Calculated properties

| Crystal | Symmetry | Case | Method | Remark | Result | observed |
|---|---|---|---|---|---|---|
| (100)-oriented tetragonal VPt$_{7}$ surface | No. 139 | 9.7 Å film | r2SCAN meta-GGA | - | magnetic moment per atom 0.10 μ_B/atom | - |
| hexagonal Co$_{3}$Pd$_{4}$Ni | No. 187 | - | MACE-MPA-0 (machine-learned potential) | - | ΔH$_{f}$ 0.08 eV/atom | - |
| rhombohedral Na$_{3}$AsSe$_{3}$ | No. 161 | point defect Ge$_\text{As}$, 1 in 4 | r2SCAN meta-GGA | - | total magnetization of the cell 0.999 μB; maximum local spin moment 0.224 μB | - |
| (100)-oriented zircon GdVO$_{4}$ surface | - | 10.8 Å film | HSE12s | - | maximum local spin moment 6.958 μB | - |
| (010)-oriented monoclinic BaYCuSe$_{3}$ surface | No. 11 | 6.1 Å film | HISS | - | computed minimum direct band gap 2.229 eV | - |
| monoclinic TaNb$_{3}$C$_{5}$ | No. 8 | - | DFT (PBEsol) | - | ΔH$_{f}$ -0.09 eV/atom | - |
| (11$\bar{2}$0)-oriented rhombohedral Na$_{5}$HCl$_{4}$ surface | No. 166 | 7.8 Å film | DFT (PBEsol) | - | ionization potential 4.89 eV | - |
| Fe3Al5 | P4/mmm | (110) surface, 8.3 Å film | DFT (PBEsol) | - | surface energy γ 2.08 J/m2 | - |
| CoAl | P3m1 | - | HSE03 | - | computed band gap 0.00 eV | CoAl (Pm-3m): band gap 0 eV (metallic, no gap) |
| (110)-oriented B2 ScCo surface | - | 6.5 Å film | r2SCAN meta-GGA | - | surface energy γ 1.86 J/m2 | - |
| LaYAu4 | - | (101) film, about 10 Å thick, with Ag for the outermost Au | HSE06 hybrid DFT | - | density of states N(E) averaged over approximately E$_{F}$ ± 0.2 eV 0.415 states/eV per atom | - |
| monoclinic RbTlIn$_{2}$I$_{4}$ | No. 10 | - | optB88-vdW | doubtful | m$_{h}$* (harmonic average over directions) 0.358 m0 | - |
| LaFeCoB2 | I-4m2 | neutral Co-on-B antisite, 25-atom cell, from the pure elements | HSE06 hybrid DFT | doubtful: it includes the strain energy of another functional's geometry | defect formation enthalpy ΔH$_{f}$ 3.99 eV | - |
| (010)-oriented PbCl2-type EuCl$_{2}$ surface | - | 8.8 Å film | PBEsol+SOC | - | maximum local spin moment 6.644 μB; magnitude of the largest atomic orbital magnetic moment 0.036 μB | - |
| rhombohedral FrKCl$_{2}$ | No. 166 | point defect Ba$_\text{K}$, 1 in 7 | HSE06 hybrid DFT | doubtful: the moment doesn't fit the electron count, so bands are partly filled on this k-mesh | computed widest gap in the density of states around E$_{F}$ 5.381 eV; computed E$_{LUMO}$ − E$_{HOMO}$ 0.000 eV; total magnetization of the cell 0.750 μB; maximum local spin moment 0.108 μB | - |
| Ta | P63/mmc | (0001) surface, 9.3 Å film | r2SCAN meta-GGA | - | density of states N(E) averaged over approximately E$_{F}$ ± 0.2 eV 1.165 states/eV per atom | - |